Relaxed structures from a DFT study of interstitial Cl near the interface of amorphous HfO2 on amorphous InGaZn4O7

They can include metastable forms and reference structures, such as a clean host or a free molecule. Learned potentials proposed many of the starting structures, and made any amorphous part.

A periodic cell (ClGa22Hf80In22O314Zn88, charge -1), relaxed in HSE06:
527
Lattice="11 11 0 -11 11 0 0 0 26.5684" pbc="T T T"
O -6.61 8.637 0.016
O 7.468 8.849 0.206
O 4.624 8.654 0.279
O 3.017 6.507 0.484
O -0.162 18.314 0.494
O 0.224 7.312 0.645
O 2.914 17.513 0.585
In 1.483 13.742 0.726
In 1.506 2.632 0.844
O -4.26 8.972 0.916
O 1.792 10.092 0.942
Zn 0.015 10.984 0.904
O -1.301 9.538 0.958
Zn -3.64 17.989 1.047
Zn -3.678 7.126 1.134
Zn -10.871 10.97 1.066
O -1.256 20.691 1.077
O -9.114 10.065 1.208
O -4.86 5.568 1.32
Zn 2.122 8.217 1.265
Zn -8.152 8.433 1.285
O -4.961 16.56 1.311
O 1.356 4.603 1.422
Zn 3.365 11.269 1.415
Zn -5.077 12.804 1.383
Zn 5.98 12.866 1.36
O 1.238 15.648 1.379
In 7.877 10.553 1.549
O 5.467 10.878 1.488
O -5.838 10.997 1.458
In -3.067 10.509 1.588
Zn 4.366 17.039 1.905
O -0.109 1.747 1.985
Zn 4.275 6.175 2.007
O 7.843 12.602 2.043
O -0.126 12.699 1.952
Zn -7.683 11.118 2.075
O 2.671 12.887 2.249
Zn -0.686 19.058 2.238
Zn -0.839 7.973 2.254
Zn 4.594 9.168 2.323
O -3.18 12.427 2.295
O -8.385 12.887 2.447
Zn -5.512 9.229 2.5
O -2.116 4.244 2.637
O -5.593 14.16 2.62
O 5.414 14.211 2.62
O -2.162 15.129 2.629
O -2.368 18.154 2.627
Ga -1.711 2.48 2.668
Zn -4.11 4.402 2.715
O -6.812 7.855 2.75
Ga -1.71 13.388 2.729
Zn -4.167 15.408 2.695
O -2.57 7.284 2.807
O 3.243 7.783 2.838
Zn 1.478 5.214 3.203
Zn 1.524 16.22 3.163
Cl 6.044 7.784 3.353
O -3.97 9.976 3.583
Zn 1.023 12.827 3.593
O 3.476 16.468 3.61
Zn 0.916 1.816 3.736
O 3.499 5.377 3.684
O 0.139 6.571 3.706
O 7.673 10.342 3.674
In -7.291 14.2 3.731
In 3.735 14.158 3.706
O 0.188 17.507 3.725
O 4.086 10.477 3.818
O -6.973 10.522 3.904
O -0.711 9.22 3.958
O -0.7 20.157 3.976
In -1.99 5.728 4.144
In -1.919 16.668 4.064
Zn 8.214 8.498 4.181
Zn 5.895 11.115 4.284
O 1.737 14.515 4.326
O -1.163 1.889 4.398
O 1.655 3.545 4.377
Zn -5.234 11.275 4.394
Zn -2.84 8.698 4.476
Zn 9.478 10.937 4.477
O -1.04 12.892 4.461
Ga 3.686 18.162 4.463
O -3.939 4.841 4.642
O -3.904 15.862 4.607
O 2.227 19.38 4.647
Ga 3.386 6.997 4.73
Zn -0.913 10.989 4.715
Ga 0.439 18.964 4.838
Ga 0.37 7.997 4.858
O 1.391 11.413 5.026
O 4.946 12.995 5.04
O 2.133 8.449 5.112
Ga -8.214 10.097 5.147
Ga 2.846 10.148 5.099
O -9.55 11.423 5.078
O -6.033 13.074 5.066
Zn 6.262 14.329 5.493
Zn -4.668 14.367 5.484
O -5.95 7.446 5.639
O -2.772 18.183 5.629
O -2.782 7.185 5.671
O -0.999 15.954 5.826
Zn 0.96 4.605 5.884
O -1.018 4.927 5.851
O 4.807 7.304 5.904
Zn 1 15.657 5.851
Zn -1.497 3.01 6.035
Zn -4.561 17.174 5.96
Zn -4.542 6.129 6.063
O -2.124 10.413 6.107
Zn -1.467 14.06 6.073
O 2.28 6.012 6.273
O 9.123 10.739 6.337
O 6.158 10.806 6.262
O -4.979 10.872 6.372
O 2.247 16.999 6.423
O -0.054 7.862 6.631
Ga 1.182 12.389 6.611
O 0.055 18.915 6.623
Ga 1.234 1.333 6.655
Zn 5.405 8.981 6.732
Zn 4.624 12.096 6.747
O -3.237 13.421 6.724
Zn -5.669 9.013 6.772
O 3.614 10.011 6.809
Zn -6.339 12.289 6.81
O 7.71 13.474 6.769
O 0.377 2.916 6.915
O -7.626 9.701 6.871
O 0.414 14.011 6.888
O -5.616 15.541 6.89
O 5.332 15.53 6.895
Ga -3.325 11.519 6.956
Ga 7.679 11.576 7.008
In -1.611 6.521 7.332
In -1.577 17.565 7.292
Zn -0.855 9.566 7.377
Zn -0.764 20.586 7.362
Zn 3.735 5.354 7.466
O -8.125 12.276 7.508
O 2.786 12.318 7.48
Zn 3.664 16.249 7.507
Zn 1.805 7.515 7.591
O 0.1 11.307 7.656
Zn 1.85 18.456 7.714
O -10.513 11.107 7.827
O -3.398 5.514 8.01
O -3.316 16.504 8.049
O -4.67 8.347 8.359
O 6.344 8.34 8.359
Ga 2.694 10.522 8.442
O 5.244 12.967 8.45
In 6.557 14.633 8.41
In -4.39 14.672 8.415
Ga -8.406 10.464 8.471
O -5.696 13.037 8.517
Zn 0.638 3.866 8.693
O -0.318 5.565 8.711
O 1.498 9.112 8.702
Zn 0.646 14.912 8.685
O -0.294 16.622 8.721
O -1.614 19.409 8.745
O 3.431 6.9 8.846
O -1.611 8.4 8.779
O -3.284 11.256 8.761
O 7.652 11.277 8.804
O 2.597 4.161 8.892
O 3.542 17.847 8.885
O 2.595 15.152 8.96
O 1.582 19.943 8.958
Zn -7.653 13.373 9.212
Zn 3.333 13.365 9.187
Zn 4.618 8.341 9.433
Ga 0.25 11.929 9.398
Ga 0.31 0.9 9.503
Zn -6.394 8.368 9.463
In -4.295 6.457 9.611
O 4.184 10.236 9.615
O -6.811 10.256 9.599
Zn -5.268 11.528 9.624
In -4.244 17.459 9.621
Zn 5.714 11.549 9.664
O -0.284 2.564 9.809
In -3.295 9.337 9.814
In 7.695 9.35 9.803
O -0.289 13.599 9.787
O -8.916 11.747 9.929
O 2.03 11.727 9.852
O -5.652 15.917 10.025
O 5.36 15.873 10.056
In -0.01 8.969 10.252
In -0.072 19.905 10.273
In 3.293 5.498 10.438
Ga -0.721 5.94 10.442
O 10.139 10.844 10.378
O -0.852 10.876 10.373
Zn -2.759 12.354 10.444
O -3.619 14.135 10.417
O 7.36 14.116 10.403
Zn 8.232 12.348 10.461
In 3.327 16.494 10.489
Ga -0.729 16.905 10.459
O 6.042 7.982 10.846
O -2.569 6.129 10.858
O -4.936 7.992 10.859
O -2.566 17.115 10.904
O 0.555 7.139 10.99
O -6.904 13.112 11.041
O 4.081 13.072 11.023
O -4.094 10.978 11.1
O 6.888 10.974 11.128
O 0.48 18.114 11.125
Zn -5.421 14.367 11.348
Zn 5.571 14.334 11.377
O -2.053 8.876 11.496
In -7.652 10.961 11.539
In 3.317 10.959 11.53
O -2.084 19.866 11.489
Zn -2.575 4.277 11.603
O -0.573 4.565 11.686
Zn -0.217 13.609 11.745
Zn -2.566 15.261 11.653
O -0.57 15.537 11.707
Zn -0.229 2.634 11.773
O 1.583 9.773 11.908
O -9.392 9.805 11.985
O 2.299 4.592 12.074
O 3.711 6.889 12.074
O 2.312 15.595 12.112
O 3.71 17.924 12.07
Zn 2.05 7.929 12.159
Zn -1.551 10.611 12.241
Zn 9.445 10.606 12.236
Zn 2.05 18.953 12.175
O -1.903 12.588 12.295
O 9.093 12.589 12.288
Zn -8.242 13.656 12.392
Zn 2.755 13.654 12.399
Zn -2.698 7.394 12.531
Ga -5.829 7.947 12.568
Ga 5.169 7.934 12.556
O -6.268 9.735 12.61
O 4.696 9.716 12.596
Zn -2.683 18.383 12.557
O 1.025 1.836 12.978
Zn -4.602 10.775 12.957
Zn 6.355 10.773 12.965
O 1.022 12.815 12.97
Zn 0.571 5.418 13.066
Zn 0.557 16.45 13.069
O -5.835 15.012 13.168
O 5.137 15.001 13.185
O -4.451 7.038 13.419
O 6.547 7.03 13.421
O 3.732 11.93 13.445
O -2.825 4.091 13.527
O -7.259 11.938 13.455
Zn 3.5 5.101 13.601
O -2.802 15.093 13.579
Zn -9.939 10.851 13.705
Zn 1.041 10.852 13.694
Zn 3.463 16.076 13.679
O 1.376 7.103 13.762
O -4.435 12.611 13.797
O 6.54 12.614 13.794
O 1.412 18.11 13.798
Zn -4.513 5.094 13.948
O -1.456 6.651 13.86
O -0.797 9.966 13.904
Ga -2.707 13.261 13.87
Ga 8.267 13.264 13.852
O -1.437 17.658 13.896
O -0.792 20.961 13.883
Zn -4.496 16.084 13.983
Zn -0.267 8.103 14.345
O -3.818 9.595 14.318
O 7.161 9.59 14.308
Zn -0.232 19.116 14.341
O 2.968 3.194 14.399
O 2.943 14.173 14.406
O -0.069 4.244 14.616
Zn -6.911 10.259 14.615
Zn 4.071 10.251 14.609
O -0.066 15.263 14.644
O -6.474 8.196 14.748
O 4.521 8.196 14.739
Hf -6.176 13.232 14.672
Hf 4.803 13.226 14.691
O -8.796 9.727 14.927
O 2.181 9.708 14.868
Hf 1.15 2.681 14.984
Hf 1.123 13.67 14.989
O -1.677 12.535 15.207
O 9.301 12.509 15.17
Hf -1.737 5.236 15.303
O 3.106 5.747 15.417
Hf 2.576 7.701 15.399
Hf -2.239 10.301 15.422
Hf 8.75 10.321 15.381
Hf -1.709 16.258 15.359
Hf 2.598 18.707 15.44
Hf -4.478 7.844 15.543
Hf 6.508 7.846 15.529
O 3.095 16.743 15.491
O -3.747 5.878 15.591
O 0.983 11.834 15.606
O -10.015 11.854 15.615
O -3.723 16.9 15.617
O -6.213 11.694 16.023
O 4.776 11.672 16.02
O -5.88 14.772 16.029
O -2.518 8.331 16.134
O 5.07 14.746 16.061
O -2.517 19.343 16.114
O -2.818 3.738 16.202
O 0.651 7.93 16.153
O 0.66 18.951 16.172
O -2.797 14.772 16.254
O 7.552 11.446 16.569
O -3.444 11.456 16.578
O -0.737 20.998 16.625
O -0.735 9.964 16.682
O 1.847 3.294 16.81
O 1.823 14.281 16.807
Hf 1.319 10.243 16.866
Hf -9.68 10.261 16.879
O -5.587 6.576 17.033
O 5.379 6.56 17.01
O -5.113 9.104 17.033
O 5.889 9.091 17.034
Hf 3.386 4.625 17.099
O -1.199 6.001 17.061
O -1.163 17.029 17.146
O -8.084 8.741 17.217
O 2.914 8.761 17.154
Hf -2.259 13.073 17.238
Hf 8.745 13.064 17.21
Hf 3.376 15.603 17.168
Hf -4.397 4.704 17.364
Hf -4.407 15.713 17.371
Hf -0.862 7.977 17.505
Hf -0.903 19.046 17.46
Hf -5.151 11.068 17.681
Hf 5.853 11.064 17.681
O -0.738 3.493 18.022
O -9.056 11.676 18.108
O 1.941 11.656 18.098
O -0.746 14.491 18.072
Hf -6.499 7.917 18.213
Hf 4.469 7.931 18.172
O -0.858 1.019 18.316
O 2.954 6.216 18.289
O -0.849 12.013 18.305
O 7.248 13.829 18.308
O -3.752 13.863 18.341
O 3.021 17.213 18.376
Hf 0.903 2.282 18.521
Hf 0.912 13.268 18.517
O -6.13 15.252 18.483
O 4.906 15.265 18.514
O -3.297 5.778 18.703
O 0.431 9.3 18.669
O -3.316 16.815 18.744
O 0.335 20.377 18.666
O -2.243 19.66 18.911
O -2.209 8.665 18.951
O -6.286 9.886 18.981
O 4.683 9.895 18.961
O 7.481 11.25 19.037
O -3.52 11.283 19.042
Hf -1.424 5.097 19.137
O 2.297 3.79 19.216
O 0.185 6.701 19.195
O -5.928 12.488 19.212
O 5.113 12.482 19.226
O 2.343 14.788 19.177
Hf -1.433 16.09 19.19
O 0.348 17.84 19.379
Hf -1.657 10.614 19.605
Hf 9.354 10.592 19.602
O 5.623 7.4 19.797
O -5.339 7.456 19.881
Hf 1.821 5.682 20.035
Hf -6.835 14.217 20.072
Hf 4.196 14.228 20.104
Hf 1.874 16.646 20.118
Hf -3.34 18.631 20.24
O -2.33 3.607 20.339
Hf -3.314 7.722 20.342
Hf -3.802 12.996 20.329
Hf 7.214 12.983 20.302
Hf 1.11 8.872 20.449
O -2.35 14.65 20.403
Hf 1.047 19.723 20.397
O 0.622 1.973 20.527
O 0.63 12.968 20.509
O 2.727 7.579 20.572
Hf -6.648 10.972 20.579
Hf 4.383 10.984 20.579
O -0.057 4.665 20.734
O -8.599 10.24 20.696
O 2.42 10.353 20.733
O -0.046 15.631 20.727
O 2.756 18.524 20.697
O -2.015 12.159 20.846
O -2.03 6.378 20.922
O 8.973 12.11 20.856
O -1.967 17.404 20.867
O 3.554 5.012 21.144
O -0.141 10.376 21.073
O -5.118 14.438 21.074
O 5.919 14.425 21.1
O -0.139 21.303 21.09
O -7.694 12.65 21.182
O 3.367 12.691 21.196
O -2.629 9.547 21.318
O 8.337 9.466 21.292
O 3.489 15.834 21.298
O -4.846 11.541 21.431
O 6.19 11.508 21.455
Hf -0.999 2.732 21.564
Hf 4.68 7.351 21.635
Hf -0.96 13.751 21.557
Hf -6.292 7.442 21.734
O 4.806 9.407 21.804
O -6.228 9.473 21.916
Hf -9.447 11.693 21.875
Hf 1.61 11.817 21.956
O 6.729 7.861 22.111
O -0.024 7.952 22.057
O -0.079 18.944 22.089
O -4.23 8.007 22.21
O 1.419 5.951 22.3
O 1.391 16.86 22.337
Hf -0.746 5.882 22.396
Hf -0.797 16.873 22.458
Hf 6.688 9.943 22.619
O 7.87 13.588 22.647
O -5.24 5.928 22.653
O 5.592 5.85 22.702
Hf -4.332 10.08 22.722
O -3.201 13.51 22.671
O 1.558 14.001 22.825
Hf -1.012 9.931 22.944
Hf -4.455 15.064 22.939
O -0.178 1.175 22.958
O 1.787 3.266 22.971
O -0.191 12.132 23.024
Hf 6.512 15.111 22.95
Hf -1.043 20.835 22.962
Hf 3.013 4.693 23.107
O 1.365 9.754 23.106
O -0.669 3.957 23.175
O -9.632 9.728 23.156
O -0.795 14.953 23.228
Hf 2.765 15.454 23.198
O -2.813 16.525 23.248
O 3.574 7.455 23.321
O -7.428 7.472 23.399
O -2.67 5.537 23.459
Hf 1.564 7.7 23.48
O 8.302 10.915 23.5
Hf 1.489 18.645 23.512
O -2.671 10.939 23.587
O -6.366 14.447 23.599
O 4.592 14.489 23.594
O 2.633 11.795 23.786
O -8.691 11.957 23.823
O -2.069 8.335 23.88
O -2.347 19.377 23.931
Hf -3.813 7.127 24.146
Hf -3.93 18.017 24.078
O -5.265 11.606 24.227
O 5.719 11.614 24.257
O 5.889 8.836 24.399
O -0.112 17.693 24.422
Hf 0.563 2.502 24.478
O -4.829 8.938 24.503
Hf 0.295 13.589 24.53
O 0.041 6.801 24.602
Hf 7.801 12.55 24.562
O 2.511 5.799 24.744
Hf -3.266 12.574 24.664
Hf -6.969 12.875 24.819
Hf 4.11 12.89 24.832
O 2.394 16.749 24.761
Zn -1.849 4.186 24.858
O 7.135 14.592 24.925
O -0.379 20.7 24.938
O -0.24 9.829 24.961
O -3.812 14.668 24.952
O -1.457 2.184 25.09
Hf -9.229 10.412 25.142
Hf 1.825 10.484 25.128
Zn -2.011 15.623 25.14
O -5.356 6.168 25.258
O 5.595 6.153 25.269
O 2.249 8.5 25.28
O -1.525 13.124 25.251
O 2.358 14.063 25.317
O 2.048 19.358 25.339
Hf -7.085 7.158 25.414
Hf 4.012 7.333 25.453
O 2.424 2.979 25.575
O 0.025 4.168 25.708
Hf -1.103 8.174 25.73
O -7.34 11.028 25.721
O -0.106 15.249 25.76
O -2.685 17.508 25.803
Hf 5.726 10.194 25.939
Hf -1.557 19.334 25.896
O 0.808 0.99 26.046
O -2.729 7.02 25.979
Hf -5.432 10.218 26.022
O 3.746 11.137 25.973
O 0.849 12.109 26.008
O 7.33 11.444 26.226
Zn 5.915 15.437 26.249
Hf 1.163 5.702 26.293
O -3.722 11.412 26.317
O -5.883 13.591 26.328
Zn -5.162 15.414 26.257
Hf 0.984 16.87 26.301
O 5.033 13.681 26.417
